{"compound": "Rb2Zn2OS2", "space_group": "C2/m", "method": "HSE06 hybrid DFT", "cell parameter a [Å]": 12.08, "unit-cell edge length b [Å]": 3.946, "unit-cell edge length c [Å]": 7.696}
{"compound": "rock salt CdO", "system": "lead dopant on a cadmium site, substituted fraction x = 1/16", "method": "r2SCAN meta-GGA", "cell parameter a [Å]": 4.755, "average nearest-neighbor distance at the 6-coordinate dopant site [Å]": 2.459, "ΔV_atom/V_atom [%]": 1.969}
{"compound": "trigonal Al₂Ta₄CN", "space_group": "#164", "system": "oxygen dopant on a nitrogen site, substituted fraction x = 1/4", "method": "r2SCAN meta-GGA", "cell parameter a [Å]": 3.011, "unit-cell edge length c [Å]": 14.28, "average nearest-neighbor distance at the 6-coordinate dopant site [Å]": 2.256, "ΔV_atom/V_atom [%]": 0.110}
{"compound": "rhombohedral NiSc₄CaO₈", "space_group": "#160", "system": "chlorine dopant on an oxygen site (next to 1 Ni and 3 Sc), substituted fraction x = 1/16", "method": "r2SCAN meta-GGA", "cell parameter a [Å]": 6.399, "unit-cell edge length c [Å]": 15.43, "average nearest-neighbor distance at the 4-coordinate dopant site [Å]": 2.586, "ΔV_atom/V_atom [%]": 3.780}